DFT-r2SCAN run on C [#227], relaxed [100] tensile loading at a fixed hydrostatic pressure of 8 GPa, with the pressurized crystal as the stress and strain reference finished: enthalpy change ΔH at a tensile strain of 15% = 391.8 meV atom⁻¹, enthalpy change ΔH at a tensile strain of 17.5% = 522.1 meV atom⁻¹, enthalpy change ΔH at a tensile strain of 20% = 666.9 meV atom⁻¹, enthalpy change ΔH at a tensile strain of 22.5% = 825.0 meV atom⁻¹, enthalpy change ΔH at a tensile strain of 25% = 994.8 meV atom⁻¹, enthalpy change ΔH at a tensile strain of 27.5% = 1174.8 meV atom⁻¹
DFT-r2SCAN run on GaAs [#216], relaxed [100] tensile loading at a fixed hydrostatic pressure of 8 GPa, with the pressurized crystal as the stress and strain reference finished: enthalpy change ΔH at a tensile strain of 15% = 146.1 meV atom⁻¹, enthalpy change ΔH at a tensile strain of 17.5% = 199.1 meV atom⁻¹, enthalpy change ΔH at a tensile strain of 20% = 259.1 meV atom⁻¹, enthalpy change ΔH at a tensile strain of 22.5% = 324.9 meV atom⁻¹, enthalpy change ΔH at a tensile strain of 25% = 394.3 meV atom⁻¹
DFT-r2SCAN run on CoSi2 [#225], C1 (fluorite) structure, hydrostatic pressure held at 4 GPa, pulled along [100] with the remaining stresses relaxed to that hydrostatic state, stress and strain zeroed after pressurization (remark: run without spin, though a magnetic state lies lower at the highest stress; past the first instability in r2SCAN) finished: enthalpy change ΔH at a tensile strain of 15% = 94.9 meV atom⁻¹, enthalpy change ΔH at a tensile strain of 17.5% = 124.9 meV atom⁻¹, enthalpy change ΔH at a tensile strain of 20% = 158.3 meV atom⁻¹, enthalpy change ΔH at a tensile strain of 22.5% = 196.1 meV atom⁻¹, enthalpy change ΔH at a tensile strain of 25% = 238.6 meV atom⁻¹, enthalpy change ΔH at a tensile strain of 27.5% = 285.5 meV atom⁻¹
DFT-r2SCAN run on Si [Fd-3m], under a constant hydrostatic pressure of 8 GPa, in tension along [100], other stresses relaxed, stress and strain counted from the hydrostatic state (remark: past the first instability in r2SCAN) finished: enthalpy change ΔH at a tensile strain of 22.5% = 431.5 meV atom⁻¹, enthalpy change ΔH at a tensile strain of 23.8% = 478.6 meV atom⁻¹, enthalpy change ΔH at a tensile strain of 25% = 518.2 meV atom⁻¹, enthalpy change ΔH at a tensile strain of 26.2% = 559.9 meV atom⁻¹, enthalpy change ΔH at a tensile strain of 27.5% = 599.1 meV atom⁻¹
DFT-r2SCAN run on Rh [Fm-3m], under a constant hydrostatic pressure of 8 GPa, in tension along [100], other stresses relaxed, stress and strain counted from the hydrostatic state (remark: run without spin, though a magnetic state lies lower at the highest stress; past the first instability in r2SCAN) finished: enthalpy change ΔH at a tensile strain of 12.5% = 191.2 meV atom⁻¹, enthalpy change ΔH at a tensile strain of 15% = 259.6 meV atom⁻¹, enthalpy change ΔH at a tensile strain of 17.5% = 330.9 meV atom⁻¹, enthalpy change ΔH at a tensile strain of 20% = 403.9 meV atom⁻¹, enthalpy change ΔH at a tensile strain of 22.5% = 478.4 meV atom⁻¹, enthalpy change ΔH at a tensile strain of 25% = 554.3 meV atom⁻¹
DFT-r2SCAN run on MoSi2 [#139], C11b phase, tensile loading in the [001] direction with the other stresses relaxed, hydrostatic pressure fixed at 8 GPa, stress and strain measured from the hydrostatically loaded state finished: enthalpy change ΔH at a tensile strain of 1% = 2.2 meV atom⁻¹, enthalpy change ΔH at a tensile strain of 2.5% = 13.2 meV atom⁻¹, enthalpy change ΔH at a tensile strain of 5% = 48.9 meV atom⁻¹, enthalpy change ΔH at a tensile strain of 7.5% = 102.3 meV atom⁻¹, enthalpy change ΔH at a tensile strain of 10% = 168.2 meV atom⁻¹
DFT-r2SCAN run on Cu [Fm-3m], under a constant hydrostatic pressure of 8 GPa, in tension along [100], other stresses relaxed, stress and strain counted from the hydrostatic state (remark: past the first instability in r2SCAN) finished: enthalpy change ΔH at a tensile strain of 40% = 546.6 meV atom⁻¹, enthalpy change ΔH at a tensile strain of 42.5% = 599.2 meV atom⁻¹, enthalpy change ΔH at a tensile strain of 45% = 651.4 meV atom⁻¹, enthalpy change ΔH at a tensile strain of 47.5% = 702.7 meV atom⁻¹
DFT-r2SCAN run on WSi2 [I4/mmm], C11b structure, under a constant hydrostatic pressure of 4 GPa, in tension along [100], other stresses relaxed, stress and strain counted from the hydrostatic state finished: enthalpy change ΔH at a tensile strain of 1% = 1.8 meV atom⁻¹, enthalpy change ΔH at a tensile strain of 2.5% = 10.7 meV atom⁻¹, enthalpy change ΔH at a tensile strain of 5% = 40.7 meV atom⁻¹, enthalpy change ΔH at a tensile strain of 7.5% = 86.9 meV atom⁻¹, enthalpy change ΔH at a tensile strain of 10% = 146.7 meV atom⁻¹, enthalpy change ΔH at a tensile strain of 12.5% = 218.1 meV atom⁻¹
DFT-r2SCAN run on Al [#225], relaxed [100] tensile loading at a fixed hydrostatic pressure of 8 GPa, with the pressurized crystal as the stress and strain reference (remark: past the first instability in r2SCAN) finished: enthalpy change ΔH at a tensile strain of 32.5% = 417.3 meV atom⁻¹, enthalpy change ΔH at a tensile strain of 35% = 465.5 meV atom⁻¹, enthalpy change ΔH at a tensile strain of 37.5% = 513.7 meV atom⁻¹, enthalpy change ΔH at a tensile strain of 40% = 561.4 meV atom⁻¹, enthalpy change ΔH at a tensile strain of 42.5% = 608.5 meV atom⁻¹
DFT-r2SCAN run on Mo [#229], relaxed [100] tensile loading at a fixed hydrostatic pressure of 8 GPa, with the pressurized crystal as the stress and strain reference finished: enthalpy change ΔH at a tensile strain of 15% = 312.8 meV atom⁻¹
DFT-r2SCAN run on Ta [#229], tensile axis [100], superimposed isotropic tension held at 2 GPa, remaining stresses relaxed, with the hydrostatically expanded crystal as the stress and strain reference finished: enthalpy change ΔH at a tensile strain of 1% = 0.7 meV atom⁻¹, enthalpy change ΔH at a tensile strain of 2.5% = 4.6 meV atom⁻¹, enthalpy change ΔH at a tensile strain of 5% = 18.4 meV atom⁻¹, enthalpy change ΔH at a tensile strain of 7.5% = 39.4 meV atom⁻¹, enthalpy change ΔH at a tensile strain of 10% = 65.3 meV atom⁻¹, enthalpy change ΔH at a tensile strain of 12.5% = 95.4 meV atom⁻¹
DFT-r2SCAN run on TaN [P-6m2], WC-type structure, under a constant hydrostatic tension of 2 GPa, in shear on (0001) along [1-100], other stresses relaxed, stress and strain counted from the hydrostatic state finished: enthalpy of deformation (15.8% strain in shear) = 180.2 meV atom⁻¹, enthalpy of deformation (17.5% strain in shear) = 211.7 meV atom⁻¹, enthalpy of deformation (21% strain in shear) = 271.4 meV atom⁻¹
DFT-r2SCAN run on InP [#216], (111)[11-2] shear superimposed on a constant hydrostatic tensile stress of 2 GPa, other stress components relaxed, stress and strain relative to the hydrostatic state finished: enthalpy of deformation (42% strain in shear) = 250.4 meV atom⁻¹, enthalpy of deformation (45.5% strain in shear) = 281.2 meV atom⁻¹, enthalpy of deformation (49% strain in shear) = 310.7 meV atom⁻¹
DFT-r2SCAN run on W [Im-3m], under a constant hydrostatic pressure of 4 GPa, in tension along [111], other stresses relaxed, stress and strain counted from the hydrostatic state finished: enthalpy change ΔH at a tensile strain of 1% = 2.0 meV atom⁻¹, enthalpy change ΔH at a tensile strain of 2.5% = 11.9 meV atom⁻¹, enthalpy change ΔH at a tensile strain of 5% = 43.1 meV atom⁻¹, enthalpy change ΔH at a tensile strain of 7.5% = 90.0 meV atom⁻¹, enthalpy change ΔH at a tensile strain of 10% = 148.5 meV atom⁻¹, enthalpy change ΔH at a tensile strain of 12.5% = 215.6 meV atom⁻¹
DFT-r2SCAN run on TiN [#225], relaxed [111] tensile loading at a fixed hydrostatic pressure of 4 GPa, with the pressurized crystal as the stress and strain reference (remark: past the first instability in r2SCAN) finished: enthalpy change ΔH at a tensile strain of 17.5% = 367.4 meV atom⁻¹, enthalpy change ΔH at a tensile strain of 20% = 470.7 meV atom⁻¹, enthalpy change ΔH at a tensile strain of 22.5% = 583.8 meV atom⁻¹, enthalpy change ΔH at a tensile strain of 25% = 705.9 meV atom⁻¹, enthalpy change ΔH at a tensile strain of 27.5% = 836.0 meV atom⁻¹, enthalpy change ΔH at a tensile strain of 30% = 973.3 meV atom⁻¹
DFT-r2SCAN run on Ir [Fm-3m], under a constant hydrostatic pressure of 4 GPa, in tension along [100], other stresses relaxed, stress and strain counted from the hydrostatic state (remark: past the first instability in r2SCAN) finished: enthalpy change ΔH at a tensile strain of 12.5% = 282.8 meV atom⁻¹, enthalpy change ΔH at a tensile strain of 15% = 382.7 meV atom⁻¹, enthalpy change ΔH at a tensile strain of 17.5% = 487.7 meV atom⁻¹, enthalpy change ΔH at a tensile strain of 20% = 595.3 meV atom⁻¹, enthalpy change ΔH at a tensile strain of 22.5% = 703.4 meV atom⁻¹, enthalpy change ΔH at a tensile strain of 25% = 811.0 meV atom⁻¹
DFT-r2SCAN run on NiAl [#221], relaxed (110)[001] shear, constant hydrostatic P = 8 GPa, stress and strain measured from the pressurized state (remark: past the first instability in r2SCAN) finished: enthalpy of deformation (21% strain in shear) = 196.3 meV atom⁻¹, enthalpy of deformation (24.5% strain in shear) = 249.6 meV atom⁻¹, enthalpy of deformation (28% strain in shear) = 303.5 meV atom⁻¹, enthalpy of deformation (31.5% strain in shear) = 355.7 meV atom⁻¹
DFT-r2SCAN run on AlN [#186], wurtzite, [0001] tension at a fixed hydrostatic pressure of 8 GPa, other stress components relaxed, stress and strain relative to the hydrostatic state finished: enthalpy change ΔH at a tensile strain of 15% = 251.2 meV atom⁻¹, enthalpy change ΔH at a tensile strain of 17.5% = 329.5 meV atom⁻¹, enthalpy change ΔH at a tensile strain of 20% = 408.7 meV atom⁻¹, enthalpy change ΔH at a tensile strain of 22.5% = 482.9 meV atom⁻¹
DFT-r2SCAN run on Ge [#227], relaxed (111)[11-2] shear, constant hydrostatic P = 4 GPa, stress and strain measured from the pressurized state finished: enthalpy of deformation (1.4% strain in shear) = 0.6 meV atom⁻¹, enthalpy of deformation (3.5% strain in shear) = 4.0 meV atom⁻¹, enthalpy of deformation (7% strain in shear) = 15.3 meV atom⁻¹, enthalpy of deformation (10.5% strain in shear) = 32.9 meV atom⁻¹, enthalpy of deformation (14% strain in shear) = 55.4 meV atom⁻¹, enthalpy of deformation (17.5% strain in shear) = 81.2 meV atom⁻¹
DFT-r2SCAN run on GaN [#186], wurtzite, [0001] tension at a fixed hydrostatic pressure of 8 GPa, other stress components relaxed, stress and strain relative to the hydrostatic state finished: enthalpy change ΔH at a tensile strain of 15% = 259.6 meV atom⁻¹, enthalpy change ΔH at a tensile strain of 15.8% = 284.6 meV atom⁻¹, enthalpy change ΔH at a tensile strain of 17.5% = 332.9 meV atom⁻¹, enthalpy change ΔH at a tensile strain of 20% = 400.7 meV atom⁻¹